Simulation summary

crystal & symmetry & method & result \\
\hline
BiFe$_{3}$O$_{6}$ & Pc & r2SCAN+U+rVV10 & atomic volume 11.1 Å3/atom \\
GaGe$_{2}$Te & P$\bar{3}$m1 & DFT (r2SCAN) & ΔH$_{f}$ -0.22 eV per atom \\
CoWN$_{2}$ & P6$_{3}$/mmc & DFT (r2SCAN) & atomic volume 9.7 Å3/atom \\
BaFe$_{2}$GeSe$_{6}$ & P1 & r2SCAN+rVV10 & ρ$_{calc}$ 5.14 g/cc; energy above the lowest-energy combination of other phases 24 meV per atom; E$_{coh}$ per atom 4.01 eV per atom \\